DFT results

Task: estimate the r2SCAN result for the (100) surface of K2Au3 (Immm) (9.7 Å film).
Answer: mean distance to the nearest neighbour 2.952 Å, distance between the film's outermost nuclei 7.974 Å and shortest distance between two atoms 2.661 Å

Task: estimate the PBE result for the (110) surface plane of LiCaMg2 (P4/mmm) (film 5.1 angstroms in thickness).
Answer: mean distance to the nearest neighbour 3.139 Å, distance between the film's outermost nuclei 3.498 Å and shortest distance between two atoms 3.068 Å

Q: What does PBE give for the (001) surface plane of testibiopalladite (PdSbTe) (film 6.6 angstroms in thickness)?
A: The mean distance to the nearest neighbour is 2.677 Å, the distance between the film's outermost nuclei is 5.181 Å and the shortest distance between two atoms is 2.620 Å.

Q: What does PBE give for the (11-20) surface plane of Ga2Al3As4Sb (R3m) (film 6.2 angstroms in thickness)?
A: The mean distance to the nearest neighbour is 2.493 Å, the distance between the film's outermost nuclei is 5.008 Å and the shortest distance between two atoms is 2.449 Å.

Task: estimate the PBEsol result for the (100) surface of PtNi4 (C2/m) (3.6 Å film).
Answer: mean distance to the nearest neighbour 2.395 Å, distance between the film's outermost nuclei 2.528 Å and shortest distance between two atoms 2.364 Å

Q: What does PBEsol give for the (010) surface plane of GaAl4As5 (Imm2) (film 10.1 angstroms in thickness)?
A: The mean distance to the nearest neighbour is 2.446 Å, the distance between the film's outermost nuclei is 8.486 Å and the shortest distance between two atoms is 2.425 Å.

Task: estimate the PBEsol result for the (110) surface plane of W2MoSi6 (Fmmm) (film 3.9 angstroms in thickness).
Answer: mean distance to the nearest neighbour 2.384 Å, distance between the film's outermost nuclei 3.827 Å and shortest distance between two atoms 2.324 Å

Q: What does PBE give for the (001) surface plane of GeO2 (germanium dioxide) (P4_32_12) (film 9.1 angstroms in thickness)?
A: The mean distance to the nearest neighbour is 1.751 Å, the distance between the film's outermost nuclei is 8.719 Å and the shortest distance between two atoms is 1.661 Å.

Q: What does PBE give for the (100) surface plane of TiCoNiSi6 (I4mm) (film 5.5 angstroms in thickness)?
A: The mean distance to the nearest neighbour is 2.347 Å, the distance between the film's outermost nuclei is 3.872 Å and the shortest distance between two atoms is 2.243 Å.

Q: What does PBE give for the (110) surface plane of CoAgAl2 (P4/mmm) (film 4.1 angstroms in thickness)?
A: The mean distance to the nearest neighbour is 2.535 Å, the distance between the film's outermost nuclei is 2.210 Å and the shortest distance between two atoms is 2.431 Å.

Q: What does PBEsol give for the (001) surface plane of ZrTiN2 (Pmmn) (film 12.4 angstroms in thickness)?
A: The mean distance to the nearest neighbour is 2.132 Å, the distance between the film's outermost nuclei is 10.55 Å and the shortest distance between two atoms is 2.069 Å.

Q: What does PBE give for the (010) surface plane of Ba2AlAs (Amm2) (film 5.1 angstroms in thickness)?
A: The mean distance to the nearest neighbour is 2.951 Å, the distance between the film's outermost nuclei is 3.655 Å and the shortest distance between two atoms is 2.614 Å.